{"formula": "BaO6SnSrZr", "sg": "Pmmm, No. 47", "xc": "AM05", "calculated band gap [eV]": 3.49}
{"formula": "ordered Zr0.5Ti0.5Se0.5S2.5", "case": "ultrathin sheet", "xc": "GLLB-SC", "calculated band gap [eV]": 1.32}